Simulation summary

r2SCAN+rVV10 run on Cu2CdSiTe2Se2 in Fmm2, no. 42 finished: maximum M_2 (longitudinal acoustic mode) = 51.83 10⁻¹⁵ s³/kg, Brillouin figure (n⁷p²/ρv)_max = 1413 10⁻⁹ m² s/kg, dn_avg/dP = -11.54 10⁻³ per GPa, maximum stress-optic coefficient = 62.6 per TPa
r2SCAN+rVV10 run on Bi2(SeO3)3 in P2_1/c, no. 14 finished: maximum M_2 (longitudinal acoustic mode) = 32.73 10⁻¹⁵ s³/kg, Brillouin figure (n⁷p²/ρv)_max = 536.5 10⁻⁹ m² s/kg, dn_avg/dP = 24.31 10⁻³ per GPa, maximum stress-optic coefficient = 13.5 per TPa